First-principles data

Within rev-vdW-DF2, Si2Cl6(ads) → SiCl2SiCl3(ads) + Cl(ads) on Si-terminated tetragonal MoSi2(112), (CH3)3CN-precovered at 2.4 nm⁻² (1.65 nm² surface supercell) (remark: the barrier may be too low, as DFT didn't follow the whole path) is found to have a length of the breaking Si-Cl bond in the transition state of 2.62 angstrom, a rigid-slab imaginary frequency at the first-order saddle point, given as a positive number of 131 1/cm, a net Bader charge of the adsorbate at the transition state of -0.75 e and a ZPVE correction to the forward barrier height of -0.05 eV.